[HSE06] Rb3Sb2Br9(10-11) surface (P-3m1, no. 164), outermost layer half a layer of Br, subsurface RbBr, from the bulk band edges: ionization energy = 5.8 eV